Computed values

PET-MAD run on Nb₂Ni₅Cu (P4/mmm), temperature: 1600 finished: CTE anisotropy Δα (max − min over a, b and c) between 300 K and 1600 K, from MD using a universal MLIP = 16.9 10⁻⁶/K
PET-MAD run on Os2B3 (P63/mmc), temperature: 1600 finished: CTE anisotropy Δα (max − min over a, b and c) between 300 K and 1600 K, from MD using a universal MLIP = 4.4 10⁻⁶/K
PET-MAD run on LaW₄Mo₂N₉ (Amm2), temperature: 1600 finished: CTE anisotropy Δα (max − min over a, b and c) between 300 K and 1600 K, from MD using a universal MLIP = 1.0 10⁻⁶/K
PET-MAD run on Tc9Al8Ge10 (I4mm), temperature: 1600 finished: CTE anisotropy Δα (max − min over a, b and c) between 300 K and 1600 K, from MD using a universal MLIP = 5.4 10⁻⁶/K
PET-MAD run on Sc6(CN2)3N4 (C2/m), temperature: 1600 finished: CTE anisotropy Δα (max − min over a, b and c) between 300 K and 1600 K, from MD using a universal MLIP = 8.3 10⁻⁶/K
PET-MAD run on FePtP6 (C2/m), temperature: 1600 finished: CTE anisotropy Δα (max − min over a, b and c) between 300 K and 1600 K, from MD using a universal MLIP = 0.2 10⁻⁶/K